Compound	Space group	System	Method	Remark	Result
Cu1 P1 S2	Pnma, #62	-	DFT (LDA)	doubtful: the gap is so narrow that the bands may be inverted	harmonic average of the effective mass of holes over crystal directions 0.984 mₑ
ordered Ge1.5Si1.5N4	R3, #146	+1% uniaxial strain along [0001], other dimensions held	HSE06@PBE	-	computed energy band gap 4.17 eV
In1 O7 V1 Y2	Cm, #8	-	SCAN	doubtful	conduction-band effective mass 4.91 mₑ
MgCdZn2Te4	P3m1	-	DFT-PBE	-	cell volume per atom 32.5 Å³ per atom